Density: theory against experiment

PrSi2 (I41/amd). Calculations give 5.15 g/cm³ with r²SCAN and 5.16 g/cm³ with PBE. Experiment gives 5.46 g/cm³ (tetragonal, 298 K).

CsCl (Pm-3m). Calculations give 4.451 g/cm³ with LDA. In the lab it is 3.9887 g/cm³ (273 K) and 3.988 g/cm³ (CsCl type).

Eu2Ge2Se5 (P21/c). Calculations give 6.09 g/cm³ with r2SCAN+rVV10. Measurements give 5.96 g/cm³ (monoclinic, powder, calculated from X-ray cell).

F-Sm2Si2O7. Calculations give 5.24 g/cm³ with r²SCAN. In the lab it is 5.1 g/cm³ (type F (triclinic), powder, 293 K, pycnometer) and 5.26 g/cm³ (type F (triclinic), powder, X-ray density).

Pd9Si2 (Pnma). Calculations give 10.52 g/cm³ with r²SCAN and 10.74 g/cm³ with PBEsol. Measurements give 10.65 g/cm³ (orthorhombic).

CsICl2 (R-3m). Calculations give 3.51 g/cm³ with PBE, 3.98 g/cm³ with HSEsol, 4.372 g/cm³ with LDA, 3.79 g/cm³ with r²SCAN and 3.998 g/cm³ with PBEsol. Experiment gives 3.86 g/cm³.

Sr(IO3)2 (P-1). Calculations give 5 g/cm³ with r²SCAN. Experiment gives 5.04 g/cm³.

Eu2Ti2O7 (Fd-3m). Calculations give 6.4 g/cm³ with r²SCAN. Experiment gives 6510 kg/m³, or 6.51 g/cm³.